Computed values

r2SCAN+rVV10 gives (Li, Ta) co-doped layered hexagonal AlN with 12.5% Li and 12.5% Ta on the cation sites, layers held flat (no applied stress, one SQS realization with cell contents Al36Li6Ta6N48) a CN_eff(N) of 4.3 and a d_mean(N), bond length of 1.958 Å.